HSE06 on r²SCAN geometries gives an In atom (neighbours O at 2.00, 2.01, 2.11, 2.35 and 2.58 Å; nearest metal In at 3.36 Å; 4.61 Å from the defect) at an O vacancy (charge +1; the missing O was bonded to 3 Ga; nearest metals Ga at 1.9 Å, Ga at 1.9 Å, Ga at 2.2 Å, Ga at 2.9 Å and Zn at 3.4 Å) in a-InGaZnO<sub>4</sub> (cooling rate 3 K/ps) (remark: a learned potential made the glass; this form is never the stable one in HSE06) a net s spin on the atom (in its PAW sphere) of -0.001 electrons, a net p spin on the atom (in its PAW sphere) of -0.001 electrons and a net d spin on the atom (in its PAW sphere) of 0.000 electrons.